DFT results

Task: estimate the r2SCAN with HSE06 band edges result for a N-on-O substitution in scandium dioxide (ScO2) (space group No. 12) (Wyckoff position 4i (0.4, 0, 0.55)) (remark: further charges may be stable).
Answer: unpaired electrons (charge +3) 0.00, unpaired electrons (charge +1) 2, unpaired electrons (charge 0) 1 and unpaired electrons (charge -1) 0.00

Q: What does r2SCAN with HSE06 band edges give for a vacant S site in CuGaSeS (space group No. 24)?
A: The unpaired electrons (charge +2) is 0.00, the unpaired electrons (charge 0) is 0.00, the unpaired electrons (charge -1) is 1 and the unpaired electrons (charge -2) is 0.00.

Q: What does r2SCAN with HSE06 band edges give for a vacant Zn site in ordered Mg0.25Cd0.5Zn0.25O (space group No. 74)?
A: The unpaired electrons (charge -1) is 1 and the unpaired electrons (charge -2) is 0.00.

Task: estimate the r2SCAN with HSE06 band edges result for K on Ba's site in BaIn2O4 (space group P21/m) (remark: further charges may be stable).
Answer: unpaired electrons (charge 0) 1 and unpaired electrons (charge -1) 0.00

Task: estimate the r2SCAN with HSE06 band edges result for a C-on-O substitution in Y3CuO6 (space group No. 2) (Wyckoff position 2i (0.15, 0.29, 0.39)) (remark: further charges may be stable).
Answer: unpaired electrons (charge +4) 0.00 and unpaired electrons (charge +1) 1

Q: What does r2SCAN with HSE06 band edges give for C on Si's site in Ti2Pt2SnSi (space group Pm) (site 1a at 0.25 0 0.24)?
A: The unpaired electrons (charge 0) is 0.00, the unpaired electrons (charge -2) is 0.00 and the unpaired electrons (charge -3) is 1.

Q: What does r2SCAN with HSE06 band edges give for a vanadium-on-Al substitution in NaAlSiO4 (space group No. 29) (site 4a: 0.22 0.55 -0.0)?
A: The unpaired electrons (charge +2) is 0.00, the unpaired electrons (charge +1) is 1, the unpaired electrons (charge 0) is 2 and the unpaired electrons (charge -1) is 3.

Q: What does r2SCAN with HSE06 band edges give for a vanadium-on-Lu substitution in perovskite lanthanum lutetium oxide?
A: The unpaired electrons (charge +2) is 0.00, the unpaired electrons (charge +1) is 1, the unpaired electrons (charge 0) is 2 and the unpaired electrons (charge -1) is 3.

Q: What does r2SCAN with HSE06 band edges give for a La-on-Sr substitution in SrCuSF (space group No. 129) (remark: further charges may be stable)?
A: The unpaired electrons (charge +1) is 0.00 and the unpaired electrons (charge 0) is 1.

Q: What does r2SCAN with HSE06 band edges give for a C-on-O substitution in scheelite-type calcium molybdate (remark: further charges may be stable)?
A: The unpaired electrons (charge +4) is 0.00, the unpaired electrons (charge +2) is 0.00, the unpaired electrons (charge +1) is 1, the unpaired electrons (charge 0) is 0.00, the unpaired electrons (charge -1) is 1 and the unpaired electrons (charge -2) is 0.00.

Task: estimate the r2SCAN with HSE06 band edges result for interstitial O in beta-K2CO3 (space group C2/c).
Answer: unpaired electrons (charge 0) 0.00, unpaired electrons (charge -1) 1 and unpaired electrons (charge -2) 0.00

Task: estimate the r2SCAN+rVV10 with HSE06 band edges result for a Cl-on-Se substitution in Sr2Si2Se5 (space group No. 14) (Wyck. 4e, frac. coords [0.33, 0.51, 0.29]).
Answer: unpaired electrons (charge +1) 0.00, unpaired electrons (charge 0) 1 and unpaired electrons (charge -1) 0.00

Task: estimate the r2SCAN with HSE06 band edges result for an O-on-F substitution in BaZnGaF7 (space group No. 14) (Wyck. 4e, frac. coords [0.02, 0.52, 0.73]).
Answer: unpaired electrons (charge +1) 2, unpaired electrons (charge 0) 1 and unpaired electrons (charge -1) 0.00

Task: estimate the r2SCAN with HSE06 band edges result for a vacant Sb site in IrSb2 (space group No. 14) (Wyck. 4e, frac. coords [0.35, 0.13, 0.62]) (remark: further charges may be stable).
Answer: unpaired electrons (charge 0) 1, unpaired electrons (charge -1) 0.00 and unpaired electrons (charge -2) 1

Q: What does r2SCAN with HSE06 band edges give for S vacancy in Cu2MgSiS4 (space group I-42m)?
A: The unpaired electrons (charge +2) is 0.00, the unpaired electrons (charge 0) is 0.00, the unpaired electrons (charge -1) is 1 and the unpaired electrons (charge -2) is 0.00.

Task: estimate the r2SCAN with HSE06 band edges result for a N-on-O substitution in MgGeTeO6 (space group No. 163).
Answer: unpaired electrons (charge +3) 0.00, unpaired electrons (charge +2) 1, unpaired electrons (charge +1) 0.00, unpaired electrons (charge 0) 1 and unpaired electrons (charge -1) 0.00

Task: estimate the r2SCAN with HSE06 band edges result for Ti on Sr's site in SrTiO3 (space group P4mm) (remark: further charges may be stable; By its imaginary polar vibration the perfect crystal would distort at 0 K, and these numbers are for the undistorted form).
Answer: unpaired electrons (charge +2) 0.00 and unpaired electrons (charge +1) 1

Task: estimate the r2SCAN with HSE06 band edges result for a vacant Al site in ordered Sc0.125Al0.875N (space group No. 8) (site 2a: 0.51 0 0.01) (remark: further charges may be stable).
Answer: unpaired electrons (charge +3) 0.00, unpaired electrons (charge +2) 1, unpaired electrons (charge 0) 1, unpaired electrons (charge -1) 2, unpaired electrons (charge -2) 1 and unpaired electrons (charge -3) 0.00

Task: estimate the r2SCAN with HSE06 band edges result for Mg on Y's site in YAl3N4 (space group Cm) (remark: Its formation energy is below zero at every Fermi level, so either the crystal takes up this defect in bulk, or a competing phase that would limit it isn't listed).
Answer: unpaired electrons (charge +1) 0.00, unpaired electrons (charge 0) 1 and unpaired electrons (charge -1) 0.00

Q: What does r2SCAN with HSE06 band edges give for a vanadium-on-Zr substitution in barium zirconium borate (BaZr(BO3)2) (space group No. 148)?
A: The unpaired electrons (charge +1) is 0.00, the unpaired electrons (charge 0) is 1, the unpaired electrons (charge -1) is 2 and the unpaired electrons (charge -2) is 3.

Q: What does r2SCAN with HSE06 band edges give for a Sr-on-Na substitution in tetragonal sodium borohydride (space group No. 137)?
A: The unpaired electrons (charge +1) is 0.00, the unpaired electrons (charge 0) is 1 and the unpaired electrons (charge -1) is 0.00.

Q: What does r2SCAN with HSE06 band edges give for a Ba-on-K substitution in KLi4NbO5 (space group No. 2)?
A: The unpaired electrons (charge +1) is 0.00 and the unpaired electrons (charge 0) is 1.

Task: estimate the r2SCAN with HSE06 band edges result for a F-on-O substitution in strontium peroxide (SrO2) (space group No. 15).
Answer: unpaired electrons (charge +1) 0.00, unpaired electrons (charge 0) 1 and unpaired electrons (charge -1) 0.00

Q: What does r2SCAN with HSE06 band edges give for a Cl-on-O substitution in clinoenstatite (magnesium metasilicate) (space group No. 14) (Wyck. 4e, frac. coords [0.13, 0.02, 0.74])?
A: The unpaired electrons (charge +1) is 0.00, the unpaired electrons (charge 0) is 1 and the unpaired electrons (charge -1) is 0.00.